## RbBaSb [P63/mmc]
HSE06 results
calculated smallest direct gap: 1.083 eV

## tetragonal AgInCl4 [I-4], 3 GPa
HISS+SOC results
calculated smallest direct gap: 4.535 eV

## tetragonal lithium tetrabromozincate [P-42m]
HSE06 results
calculated smallest direct gap: 4.995 eV

## InGaAlAs3 [P3m1]
HSE06 results
calculated smallest direct gap: 1.026 eV